Relaxed structures from a DFT study of interstitial Be at the Sb core of the 90° Shockley partial in GaSb (F-43m)

They can include metastable forms and reference structures, such as a clean host or a free molecule. Learned potentials proposed many of the starting structures, and made any amorphous part.

The defect in the dipole's cell (BeGa288Sb288, charge -3, net moment 1 μB), relaxed in r2SCAN:
577
Lattice="21.2393 -21.3152 0.0118 23.7565 21.3152 -0.032 0 0 17.3492" pbc="T T T"
Sb 22.128 -18.213 0.03
Ga 24.598 -17.311 0.022
Sb 16.964 -14.663 0.009
Sb 24.494 -14.652 0.012
Ga 19.471 -13.767 0.012
Ga 26.958 -13.713 0.002
Sb 11.877 -11.124 0.012
Sb 19.438 -11.102 0.009
Ga 21.946 -10.216 0.004
Sb 21.976 -7.555 0.005
Ga 16.974 -6.657 -0.001
Ga 24.482 -6.66 -0.004
Ga 9.305 -6.632 0.017
Sb 9.215 -3.965 0.024
Sb 24.595 -4.002 -0.002
Ga 4.159 -3.112 0.029
Ga 19.644 -3.116 -0.002
Sb 19.995 -0.467 -0.001
Sb 41.39 -0.469 0.019
Sb 27.404 -0.449 -0.008
Sb 38.334 3.01 -0.017
Sb 22.849 3.098 -0.005
Sb 30.442 3.068 0.003
Sb 15.515 3.235 -0.002
Ga 33.083 3.854 0.016
Ga 25.379 3.997 -0.003
Ga 40.818 3.985 -0.023
Ga 17.994 4.056 -0.003
Sb 33.092 6.56 0.007
Sb 18.067 6.688 -0.006
Sb 25.503 6.657 -0.006
Ga 28.031 7.531 0.001
Ga 35.622 7.486 -0.013
Ga 20.552 7.568 -0.008
Sb 20.575 10.214 -0.004
Sb 28.066 10.197 -0.004
Ga 15.608 11.078 0.009
Ga 23.065 11.104 -0.008
Ga 30.587 11.079 0
Sb 15.576 13.714 0.033
Sb 23.029 13.757 -0.003
Sb 30.559 13.752 -0.008
Ga 18.049 14.61 0.023
Ga 25.522 14.647 -0.006
Sb 25.422 17.303 -0.003
Ga 20.397 18.186 0.01
Sb 39.189 -4.069 0.065
Sb 3.818 -0.452 0.126
Ga 1.29 0.448 0.075
Ga 8.608 0.427 0.084
Ga 38.866 0.356 0.071
Ga 14.939 0.677 0.345
Ga 12.654 0.666 1.345
Be 35.458 0.488 1.692
Sb 13.224 -3.871 2.005
Sb 11.874 3.158 2.025
Sb 30.635 -11.079 2.136
Ga 33.135 -10.248 2.145
Sb 33.121 -7.62 2.145
Ga 28.193 -6.702 2.149
Ga 13.17 -6.562 2.095
Sb 28.265 -4.059 2.146
Ga 30.757 -3.231 2.147
Ga 15.85 -3.053 2.143
Sb 30.983 -0.598 2.123
Sb 34.538 2.851 2.07
Ga 7.035 4.059 2.126
Ga 14.284 4.153 2.13
Ga 9.422 7.608 2.092
Sb 18.375 -18.206 2.185
Ga 20.862 -17.308 2.191
Sb 20.746 -14.653 2.18
Sb 28.196 -14.615 2.153
Ga 15.689 -13.775 2.181
Ga 23.237 -13.768 2.175
Sb 15.665 -11.095 2.17
Sb 23.193 -11.113 2.17
Ga 10.624 -10.185 2.186
Ga 18.182 -10.203 2.181
Ga 25.68 -10.216 2.168
Sb 25.699 -7.569 2.164
Sb 10.634 -7.482 2.179
Sb 18.211 -7.533 2.187
Ga 20.736 -6.66 2.177
Ga 35.572 -6.674 2.204
Sb 5.466 -3.977 2.204
Sb 20.852 -3.999 2.184
Ga 23.377 -3.1 2.167
Ga 37.951 -3.087 2.216
Ga 7.971 -3.027 2.238
Sb 16.402 -0.436 2.243
Sb 23.663 -0.447 2.182
Ga 18.893 0.44 2.201
Ga 26.191 0.461 2.154
Ga 42.557 0.46 2.183
Sb 4.602 3.099 2.181
Sb 19.144 3.096 2.167
Sb 26.617 3.1 2.166
Ga 37.029 3.919 2.152
Ga 21.641 3.997 2.168
Ga 29.199 3.952 2.179
Sb 29.294 6.628 2.168
Sb 36.936 6.605 2.151
Sb 21.762 6.654 2.162
Sb 14.35 6.763 2.159
Ga 31.85 7.476 2.181
Ga 16.846 7.567 2.161
Ga 24.265 7.553 2.163
Sb 16.856 10.197 2.163
Sb 24.308 10.213 2.163
Sb 31.87 10.177 2.166
Ga 19.335 11.088 2.169
Ga 26.815 11.106 2.163
Sb 19.298 13.729 2.178
Sb 26.794 13.769 2.165
Ga 21.769 14.64 2.166
Ga 29.302 14.672 2.166
Sb 21.664 17.29 2.168
Ga 24.133 18.191 2.162
Sb 23.818 20.852 2.182
Sb 35.509 -4.021 2.252
Sb 37.635 -0.441 2.256
Ga 5.116 0.458 2.273
Sb 7.701 -0.36 2.428
Ga 33.548 -0.23 2.488
Sb 12.662 -0.383 3.874
Ga 12.078 -2.981 4.229
Ga 10.671 4.115 4.225
Sb 10.658 6.745 4.246
Sb 24.478 -14.664 4.347
Sb 16.991 -14.642 4.35
Ga 26.955 -13.772 4.337
Sb 11.881 -11.129 4.349
Sb 19.451 -11.099 4.345
Sb 26.902 -11.128 4.334
Ga 29.384 -10.254 4.315
Ga 14.391 -10.175 4.331
Ga 21.955 -10.218 4.341
Sb 21.984 -7.56 4.338
Sb 29.372 -7.627 4.324
Sb 14.406 -7.478 4.305
Ga 31.872 -6.844 4.322
Ga 24.485 -6.662 4.333
Sb 31.848 -4.237 4.323
Sb 24.596 -4.008 4.328
Sb 39.21 -4.029 4.346
Ga 27.101 -3.117 4.318
Sb 27.371 -0.466 4.318
Ga 29.89 0.38 4.306
Ga 38.908 0.472 4.338
Sb 30.486 2.999 4.321
Sb 15.43 3.101 4.274
Sb 22.856 3.099 4.338
Sb 38.374 3.101 4.338
Sb 8.207 3.229 4.331
Ga 33.19 3.7 4.279
Ga 17.918 3.98 4.327
Ga 25.386 4.002 4.33
Ga 40.867 4.013 4.331
Sb 33.131 6.464 4.312
Sb 18.035 6.633 4.325
Sb 25.513 6.666 4.328
Ga 20.524 7.532 4.33
Ga 35.635 7.479 4.32
Ga 13.13 7.616 4.325
Ga 28.041 7.554 4.322
Sb 13.122 10.238 4.323
Sb 20.562 10.183 4.331
Sb 28.091 10.227 4.325
Ga 15.617 11.077 4.32
Ga 23.049 11.091 4.33
Ga 30.618 11.13 4.322
Sb 15.593 13.709 4.322
Sb 23.017 13.746 4.333
Sb 30.625 13.82 4.326
Ga 18.053 14.639 4.334
Ga 25.506 14.639 4.329
Sb 25.398 17.294 4.333
Ga 20.423 18.202 4.338
Sb 22.122 -18.211 4.364
Ga 24.597 -17.314 4.36
Ga 19.493 -13.759 4.353
Ga 16.951 -6.617 4.356
Ga 9.391 -6.513 4.358
Sb 17.036 -3.943 4.367
Sb 9.417 -3.8 4.365
Ga 4.124 -3.119 4.359
Ga 19.608 -3.094 4.352
Sb 3.779 -0.458 4.368
Sb 19.953 -0.445 4.435
Sb 41.406 -0.45 4.362
Ga 15.146 0.427 4.392
Ga 1.267 0.451 4.364
Ga 22.492 0.451 4.383
Ga 34.259 -3.273 4.491
Ga 8.801 0.664 4.703
Sb 33.662 -0.72 5.07
Ga 11.08 0.656 5.704
Sb 31.095 -0.705 6.384
Sb 11.821 3.148 6.373
Ga 9.426 7.577 6.438
Sb 18.376 -18.208 6.547
Ga 20.863 -17.316 6.541
Sb 20.744 -14.657 6.529
Sb 28.186 -14.616 6.523
Ga 15.708 -13.755 6.516
Ga 23.235 -13.775 6.522
Sb 15.675 -11.082 6.498
Sb 23.185 -11.119 6.515
Sb 30.631 -11.104 6.481
Ga 10.625 -10.191 6.515
Ga 18.194 -10.204 6.512
Ga 25.672 -10.229 6.502
Ga 33.119 -10.243 6.508
Sb 25.683 -7.582 6.505
Sb 33.112 -7.624 6.513
Sb 10.634 -7.49 6.523
Sb 18.226 -7.541 6.506
Ga 35.609 -6.804 6.52
Ga 20.75 -6.664 6.508
Ga 28.174 -6.724 6.497
Ga 13.166 -6.566 6.495
Sb 28.213 -4.087 6.502
Sb 5.436 -4.006 6.516
Sb 20.871 -4.006 6.504
Sb 13.212 -3.872 6.485
Ga 30.698 -3.303 6.484
Ga 7.928 -3.055 6.513
Ga 23.398 -3.106 6.505
Ga 37.97 -3.135 6.506
Sb 23.733 -0.458 6.52
Sb 37.745 -0.468 6.475
Ga 26.246 0.46 6.504
Ga 42.586 0.461 6.538
Sb 34.554 3.038 6.538
Sb 4.59 3.107 6.524
Sb 19.114 3.085 6.503
Sb 26.633 3.103 6.488
Ga 14.304 4.017 6.46
Ga 21.625 3.984 6.498
Ga 29.21 3.964 6.46
Ga 37.072 3.979 6.519
Ga 7.035 4.064 6.527
Sb 21.753 6.644 6.498
Sb 29.297 6.636 6.479
Sb 36.957 6.647 6.498
Sb 14.329 6.667 6.477
Ga 16.817 7.537 6.485
Ga 24.257 7.545 6.492
Ga 31.855 7.47 6.454
Sb 16.842 10.178 6.485
Sb 24.301 10.205 6.495
Sb 31.872 10.173 6.475
Ga 19.322 11.081 6.492
Ga 26.807 11.094 6.49
Sb 19.293 13.728 6.492
Sb 26.779 13.755 6.494
Ga 21.767 14.642 6.5
Ga 29.284 14.65 6.485
Sb 21.671 17.294 6.506
Ga 24.141 18.198 6.508
Sb 23.871 20.864 6.531
Sb 35.582 -4.189 6.552
Ga 15.802 -3.011 6.56
Sb 7.345 -0.437 6.622
Ga 4.863 0.445 6.581
Ga 18.651 0.446 6.592
Sb 16.052 -0.35 6.745
Ga 35.269 0.469 6.744
Sb 11.077 -0.415 8.207
Sb 14.442 -7.528 8.642
Ga 11.71 -3.011 8.556
Sb 27.502 -0.46 8.627
Ga 30.079 0.43 8.629
Sb 30.472 3.072 8.623
Ga 10.684 4.092 8.561
Sb 33.099 6.586 8.642
Sb 10.647 6.719 8.607
Ga 28.031 7.533 8.647
Ga 13.13 7.571 8.644
Ga 30.587 11.079 8.643
Sb 22.119 -18.218 8.718
Ga 24.59 -17.318 8.705
Sb 16.968 -14.659 8.696
Sb 24.484 -14.662 8.693
Ga 19.474 -13.766 8.698
Ga 26.948 -13.727 8.682
Sb 11.882 -11.118 8.692
Sb 19.439 -11.1 8.69
Sb 26.911 -11.088 8.675
Ga 14.403 -10.209 8.672
Ga 21.947 -10.215 8.685
Ga 29.401 -10.219 8.65
Sb 21.978 -7.554 8.685
Sb 29.411 -7.583 8.664
Ga 16.978 -6.654 8.679
Ga 24.485 -6.66 8.68
Ga 31.903 -6.73 8.682
Ga 9.306 -6.632 8.69
Sb 31.939 -4.101 8.665
Sb 39.205 -4.068 8.664
Sb 9.214 -3.966 8.699
Sb 17.099 -3.991 8.672
Sb 24.597 -4.001 8.684
Ga 34.431 -3.282 8.729
Ga 4.157 -3.112 8.706
Ga 19.65 -3.112 8.679
Ga 27.108 -3.104 8.678
Sb 20.001 -0.464 8.679
Sb 41.37 -0.47 8.687
Ga 38.845 0.377 8.717
Ga 22.518 0.45 8.669
Sb 38.343 3.032 8.692
Sb 8.269 3.106 8.664
Sb 22.851 3.099 8.665
Sb 15.512 3.236 8.672
Ga 33.091 3.89 8.653
Ga 25.382 3.998 8.652
Ga 40.831 3.99 8.69
Ga 17.99 4.059 8.668
Sb 18.063 6.692 8.66
Sb 25.503 6.658 8.658
Ga 35.636 7.495 8.669
Ga 20.548 7.57 8.663
Sb 13.122 10.198 8.653
Sb 20.573 10.215 8.663
Sb 28.066 10.199 8.656
Ga 15.62 11.033 8.662
Ga 23.063 11.107 8.664
Sb 15.599 13.656 8.675
Sb 23.026 13.76 8.669
Sb 30.559 13.752 8.653
Ga 18.052 14.607 8.656
Ga 25.519 14.649 8.668
Sb 25.421 17.305 8.674
Ga 20.408 18.186 8.67
Sb 3.803 -0.454 8.81
Ga 1.267 0.442 8.773
Ga 8.607 0.426 8.761
Sb 34.928 -0.727 9.018
Ga 14.936 0.678 9.02
Ga 12.653 0.665 10.021
Sb 13.225 -3.869 10.68
Sb 11.874 3.156 10.701
Sb 28.192 -14.622 10.832
Sb 30.626 -11.091 10.817
Ga 33.121 -10.262 10.834
Ga 25.686 -10.204 10.848
Sb 25.716 -7.552 10.846
Sb 33.113 -7.639 10.841
Ga 28.212 -6.665 10.833
Ga 13.171 -6.56 10.771
Sb 28.314 -4.012 10.837
Ga 37.993 -3.197 10.839
Ga 15.851 -3.051 10.819
Ga 30.816 -3.143 10.84
Sb 37.514 -0.599 10.786
Sb 31.12 -0.496 10.843
Sb 23.709 -0.447 10.845
Ga 26.262 0.453 10.803
Sb 19.146 3.104 10.84
Sb 26.62 3.102 10.816
Ga 36.909 3.789 10.849
Ga 21.646 4.002 10.84
Ga 29.188 3.969 10.802
Ga 7.034 4.054 10.804
Ga 14.284 4.15 10.805
Sb 36.881 6.52 10.834
Sb 29.288 6.643 10.813
Sb 21.762 6.66 10.835
Sb 14.352 6.759 10.835
Ga 31.829 7.524 10.808
Ga 9.416 7.598 10.772
Ga 16.85 7.556 10.834
Ga 24.268 7.553 10.832
Sb 16.861 10.182 10.833
Sb 24.306 10.213 10.835
Sb 31.861 10.21 10.817
Ga 19.333 11.091 10.833
Ga 26.816 11.101 10.831
Sb 19.292 13.732 10.832
Sb 26.791 13.765 10.838
Ga 21.764 14.638 10.838
Ga 29.302 14.662 10.836
Sb 21.658 17.287 10.84
Ga 24.125 18.188 10.839
Sb 18.364 -18.224 10.889
Ga 20.852 -17.316 10.883
Sb 20.74 -14.659 10.865
Ga 15.641 -13.826 10.863
Ga 23.233 -13.767 10.857
Sb 15.645 -11.13 10.851
Sb 23.196 -11.109 10.85
Ga 10.625 -10.18 10.862
Ga 18.166 -10.224 10.86
Sb 10.635 -7.479 10.855
Sb 18.205 -7.547 10.866
Ga 35.607 -6.834 10.866
Ga 20.733 -6.666 10.856
Sb 35.587 -4.235 10.888
Sb 5.464 -3.985 10.879
Sb 20.856 -4.002 10.864
Ga 23.384 -3.098 10.852
Ga 7.967 -3.03 10.913
Sb 16.403 -0.434 10.916
Ga 18.892 0.447 10.875
Ga 42.479 0.43 10.897
Sb 34.257 2.97 10.856
Sb 4.603 3.094 10.858
Sb 23.768 20.844 10.874
Ga 33.621 0.346 10.978
Ga 5.111 0.452 10.952
Sb 7.697 -0.363 11.104
Sb 12.665 -0.383 12.548
Ga 12.077 -2.98 12.903
Sb 15.434 3.101 12.949
Ga 10.672 4.11 12.901
Sb 10.658 6.737 12.922
Sb 22.133 -18.214 13.041
Ga 24.605 -17.307 13.036
Sb 16.947 -14.697 13.029
Sb 24.488 -14.654 13.023
Ga 19.457 -13.788 13.031
Ga 26.965 -13.751 13.013
Sb 11.879 -11.132 13.026
Sb 19.436 -11.122 13.022
Sb 26.924 -11.1 13.009
Ga 14.385 -10.18 13.007
Ga 21.945 -10.226 13.018
Ga 29.406 -10.205 12.99
Sb 21.986 -7.565 13.016
Sb 29.422 -7.565 13
Sb 14.405 -7.482 12.98
Ga 24.49 -6.656 13.011
Ga 31.916 -6.712 13.002
Ga 16.947 -6.62 13.03
Ga 9.389 -6.512 13.032
Sb 31.98 -4.077 13.001
Sb 39.224 -4.08 13.01
Sb 24.616 -4 13.01
Sb 17.034 -3.945 13.04
Sb 9.416 -3.8 13.039
Ga 34.442 -3.173 13.018
Ga 4.118 -3.128 13.035
Ga 19.605 -3.092 13.024
Ga 27.127 -3.096 13.004
Sb 34.941 -0.597 12.998
Sb 3.768 -0.467 13.041
Sb 27.417 -0.445 12.996
Ga 38.667 0.32 13.027
Ga 1.253 0.443 13.037
Ga 22.507 0.451 13.039
Ga 29.931 0.46 12.986
Sb 38.276 2.987 13.028
Sb 22.864 3.101 13.006
Sb 30.404 3.092 12.994
Sb 8.209 3.224 13.006
Ga 40.785 3.948 13.014
Ga 17.922 3.986 13.005
Ga 25.397 3.999 12.998
Ga 32.998 3.96 12.988
Sb 18.036 6.641 13.007
Sb 33.066 6.631 12.993
Sb 25.517 6.664 12.997
Ga 20.525 7.541 13.005
Ga 28.046 7.548 12.993
Ga 35.621 7.476 12.999
Ga 13.13 7.605 13.003
Sb 13.123 10.224 13.002
Sb 20.555 10.195 13.007
Sb 28.09 10.222 12.997
Ga 15.63 11.028 13.008
Ga 23.047 11.09 13.005
Ga 30.616 11.127 12.998
Sb 15.614 13.641 13.013
Sb 23.009 13.744 13.009
Sb 30.623 13.818 13
Ga 18.06 14.603 13.009
Ga 25.502 14.632 13.005
Sb 25.389 17.288 13.01
Ga 20.419 18.191 13.016
Sb 41.274 -0.482 13.074
Sb 19.963 -0.443 13.1
Ga 15.148 0.428 13.066
Ga 8.805 0.659 13.376
Ga 11.082 0.655 14.378
Ga 33.619 0.368 15.01
Sb 11.824 3.145 15.049
Sb 31.11 -0.481 15.142
Sb 34.241 2.99 15.133
Ga 14.307 4.013 15.136
Ga 9.426 7.58 15.109
Sb 18.371 -18.225 15.205
Ga 20.858 -17.318 15.205
Sb 20.745 -14.658 15.198
Sb 28.189 -14.613 15.195
Ga 15.637 -13.827 15.188
Ga 23.238 -13.765 15.193
Sb 15.643 -11.133 15.169
Sb 23.199 -11.106 15.187
Sb 30.631 -11.1 15.151
Ga 10.623 -10.187 15.192
Ga 18.166 -10.235 15.185
Ga 25.69 -10.199 15.175
Ga 33.113 -10.239 15.174
Sb 18.212 -7.564 15.178
Sb 33.112 -7.618 15.173
Sb 10.632 -7.487 15.197
Sb 25.719 -7.546 15.178
Ga 35.609 -6.83 15.182
Ga 20.736 -6.676 15.179
Ga 28.215 -6.653 15.167
Ga 13.164 -6.564 15.168
Sb 35.595 -4.229 15.155
Sb 5.436 -4.013 15.191
Sb 20.862 -4.015 15.174
Sb 28.317 -4.002 15.173
Sb 13.211 -3.871 15.158
Ga 38.015 -3.25 15.205
Ga 7.928 -3.058 15.187
Ga 23.389 -3.11 15.173
Ga 30.82 -3.128 15.158
Ga 15.8 -3.01 15.232
Sb 23.725 -0.46 15.185
Ga 4.869 0.444 15.244
Ga 42.559 0.438 15.189
Ga 26.234 0.464 15.167
Sb 4.597 3.107 15.195
Sb 19.12 3.087 15.178
Sb 26.618 3.108 15.178
Ga 36.895 3.798 15.182
Ga 21.632 3.985 15.171
Ga 29.182 3.985 15.182
Ga 7.04 4.066 15.2
Sb 36.875 6.525 15.173
Sb 21.757 6.647 15.171
Sb 14.333 6.662 15.153
Sb 29.284 6.653 15.175
Ga 16.819 7.539 15.176
Ga 24.264 7.54 15.168
Ga 31.831 7.512 15.188
Sb 16.841 10.18 15.192
Sb 24.302 10.2 15.171
Sb 31.861 10.201 15.176
Ga 19.322 11.086 15.18
Ga 26.811 11.085 15.169
Sb 19.284 13.732 15.191
Sb 26.779 13.747 15.17
Ga 21.762 14.637 15.182
Ga 29.285 14.642 15.164
Sb 21.657 17.288 15.19
Ga 24.13 18.194 15.186
Sb 23.858 20.86 15.203
Sb 37.599 -0.649 15.33
Sb 7.348 -0.44 15.292
Ga 18.657 0.448 15.259
Sb 16.056 -0.349 15.416
Sb 35.081 -0.584 16.941
Sb 11.078 -0.416 16.881
Ga 11.71 -3.011 17.23
Ga 10.686 4.095 17.234
Sb 26.926 -11.071 17.346
Ga 14.397 -10.214 17.339
Ga 29.418 -10.191 17.318
Sb 14.438 -7.532 17.312
Sb 29.44 -7.547 17.329
Ga 31.936 -6.671 17.333
Sb 17.095 -3.994 17.343
Sb 32.014 -4.025 17.324
Ga 34.518 -3.162 17.3
Ga 27.104 -3.1 17.332
Ga 29.932 0.443 17.294
Ga 22.508 0.45 17.335
Sb 8.271 3.108 17.337
Sb 10.65 6.723 17.278
Ga 13.133 7.575 17.314
Sb 13.125 10.203 17.317
